crystal  symmetry  method  interband threshold energy Eib [eV]  solar absorptance at zero transmittance [%]  T_lum (film thickness 10 nm) [%]  hyperbolic bandwidth [eV]  absorptive part ε2 of the interband dielectric function averaged from 800 to 2500 nm
Bi2ZnO6  P4_2/mnm, tetragonal  r²SCAN  0.69  78  69  0.00  2.0
Rb3Ag2SnCl9  P-3m1, trigonal  r2SCAN+rVV10  0.86  88  84  0.00  1.2
WMoTeSe2S  P3m1  r2SCAN+rVV10  1.19  60  29  0.00  1.1
Au4SnP10  R3m, rhombohedral  r²SCAN  0.96  57  26  0.00  3.5